Simulation summary

formula, symmetry, method, remark, hole mass (harmonic mean over directions) [m_e]
At2HLu, No. 194, TASK, -, 0.830
HgNa2SeSiTe3, No. 8, DFT-r2SCAN, doubtful, 0.741
PbS4Sr2, No. 11, DFT-r2SCAN, -, 0.615
Pb3SeSn2Te4, No. 160, DFT-r2SCAN, -, 0.086
magnesium tungstate, No. 88, MS1, doubtful, 1.912
Au2CdSiSe3Te, Cm, v2-sregTM, -, 0.448
BiK2NbO6, No. 225, mBJ, doubtful, 1.875
NbS4Y, No. 13, DFT-r2SCAN, doubtful, 0.488